DFT results

We ran DFT (PBEsol) on Y-substituted polar orthorhombic Hf0.5Zr0.5O2 with Y on 6.25% of cation sites and 1.56% of the O sites vacant to compensate it ((111) film at -1% biaxial strain, one quasi-random Hf15Zr15Y2O63 cell, single domain, axis 1 the long one and 3 along the polarization as counted from fluorite) (remark: not checked against measurements) and found that its d33,f (clamped film, out-of-plane) is -2.47 pm/V.